First-principles data

1. MgAg3 [P63/mmc]: DFT (r2SCAN) volume-specific absorption cross-section σ_abs/V of a small sphere in H₂O (400–700 nm) 19 μm²/μm³, volume-specific absorption cross-section σ_abs/V of a small sphere in H₂O (700–1350 nm) 1.0 μm²/μm³
2. Mg1 Pd5 Y2 Zn2 [P4/mbm]: DFT (r2SCAN) volume-specific absorption cross-section σ_abs/V of a small sphere in H₂O (400–700 nm) 25 μm²/μm³, volume-specific absorption cross-section σ_abs/V of a small sphere in H₂O (700–1350 nm) 4.3 μm²/μm³
3. SmRe4Si2 [P42/mnm]: DFT (r2SCAN) volume-specific absorption cross-section σ_abs/V of a small sphere in H₂O (400–700 nm) 8.2 μm²/μm³, volume-specific absorption cross-section σ_abs/V of a small sphere in H₂O (700–1350 nm) 4.7 μm²/μm³
4. Ga1 Ir2 Zn6 [C2/m]: DFT (r2SCAN) volume-specific absorption cross-section σ_abs/V of a small sphere in H₂O (400–700 nm) 15 μm²/μm³, volume-specific absorption cross-section σ_abs/V of a small sphere in H₂O (700–1350 nm) 6.2 μm²/μm³